r²SCAN gives NiBi2O6 (No. 136) (non-spin-polarized) a volume of 13 Å³/atom. rVV10 gives C5H5NO3 (No. 62) (pressurized to 4 GPa) a calculated smallest direct gap of 3.388 eV. r²SCAN predicts that Ba5SrLa2In8 (No. 139) ((100)-plane biaxial strain: -1%) has a lattice constant c of 32.96 Å, a density of 5.768 g/cm³, a mean distance to the nearest neighbour of 3.507 Å, a shortest distance from Ba to its first shell of neighbours of 3.526 Å, a longest distance from Ba to its first shell of neighbours of 4.270 Å and a strain normal to the (100) plane of 0.397 %. r²SCAN predicts that β-bismuth(III) arsenate has a mean electron effective mass of 0.57 m_e. GGA-PBEsol gives Mo2Ag3Co3 (Amm2) (+1.5% uniaxial strain along [010]) a volume of 14 Å³/atom. GGA-PBEsol predicts that CsKLiSb (No. 11) (remark: without LO-TO splitting) has a highest zone-center phonon frequency of 453 cm-1. MACE-MPA-0 (machine-learned potential) predicts that KYIn2Cl6 (R3) (+1.5% shear strain between [1-100] and [0001]) has an energy relative to the unstrained cell of 0.116 meV/atom and a shear stress of 0.072 GPa. r²SCAN gives AuSbAs (P213) (at 1 GPa) a calculated band gap of 0.0 eV. rSCAN gives Al2B4PAs5 (No. 8) (remark: doubtful: it includes the strain energy of another functional's geometry) a formation energy of -0.1 eV/atom. r²SCAN gives tin tetrafluoride (No. 15) a mean electron effective mass of 0.52 m_e. SevenNet-0 (machine-learned potential) gives Fe5B2 (No. 65) a bulk modulus of 240 GPa. GGA-PBEsol predicts that SrLi2Cu (No. 63) has a bulk modulus of 23 GPa. PBEsol+D3(BJ) predicts that C6H2Cl2O4 (No. 14) has a mean electron effective mass of 2.43 m_e. rVV10 gives C8H2F4S4 (No. 12) (pressurized to 4.5 GPa) a hole mass (harmonic mean over directions) of 1.374 m_e. LDA predicts that UCoSb (F-43m) (remark: doubtful: the cell isn't fully relaxed) has a density of states within about 0.2 eV of the Fermi level of 2.108 states/eV per atom, a mean Fermi velocity of 0.805 10⁵ m/s, a spin polarisation near the Fermi level of 63.74 % and a largest spin moment on one atom of 1.746 μB. GGA-PBEsol predicts that CaLa2Zn6 (No. 191) (+1.5% strain along the [0001] axis, no transverse cell relaxation) has a calculated band gap of 0.0 eV. TM predicts that TiW2Ge2 (P4/mbm) has a density of states within about 0.2 eV of the Fermi level of 0.671 states/eV per atom. G0W0+BSE predicts that B-tantalum(V) oxide (No. 15) ((001)-plane biaxial strain: +1.5%) has a binding energy of the lowest direct exciton of 0.426 eV, an energy of the lowest bright exciton of 4.267 eV and a refractive index at 589 nm with excitons of 2.421. Measurements on unstrained Ta2O5 (phase not stated) find a refractive index of 2.24 (single crystal, at 514.5 nm). GGA-PBEsol gives SrPd5Ga2 (No. 71) ((100)-plane biaxial strain: -1.2%) a density of states within about 0.2 eV of the Fermi level of 0.294 states/eV per atom, an energy relative to the unstrained cell of 3.112 meV/atom and a mean in-plane stress, positive in tension of -2.381 GPa. r2SCAN-L predicts that CaSnF6 (Fm-3m) has a formation energy of -3.2 eV/atom. GGA-PBEsol predicts that Rb2Au2SeS5 (No. 5) (remark: doubtful) has a hole mass (harmonic mean over directions) of 0.814 m_e. GGA-PBEsol predicts that Nb3Ni2 (P63/mmc) has a volume of 16 Å³/atom. GGA-PBEsol predicts that InAlTe2 (No. 122) has a hole mass (harmonic mean over directions) of 0.590 m_e. SevenNet-0 (machine-learned potential) gives 211 MAX phase Zr2AlC a shear modulus (Hill average) of 45.41 GPa, a Young's modulus (Hill average) of 121.1 GPa, an elastic constant C11 of 169.6 GPa, an elastic constant C12 of 80.73 GPa, an elastic constant C13 of 99.11 GPa and an elastic constant C33 of 198.3 GPa.